Computed values

Ta(NH2)Br3 adsorbed on the nitrogen-terminated (10-11) face of epsilon-phase TaN by rev-vdW-DF2 (remark: some starts fell apart, so it may be short-lived) → d(Ta_ads–N_surf), shortest 2.04 Å, shortest Ta_ads–Ta_surf distance 2.59 Å, d(Br_ads–Ta_surf), shortest 2.68 Å, d(N_ads–Ta_surf), shortest 2.40 Å, longest Ta-Br bond length in the adsorbate 3.07 Å, Ta-N bond length of the adsorbed species 2.14 Å